Calculated properties

| Compound | System | Functional | Average dynamical charge of Ca, Born (transverse) [e] | Average dynamical charge of Zr, Born (transverse) [e] | Average dynamical charge of O, Born (transverse) [e] |
|---|---|---|---|---|---|
| Ca-doped m-ZrO2 (P21/c), 3.12 cat% Ca, with 1.56% compensating O vacancies | on a (001) polar-phase template at -2% epitaxial strain, in its own energetically favored orientation, one Zr31CaO63 quasirandom configuration | r²SCAN+rVV10 | 2.59 | 5.28 | -2.64 |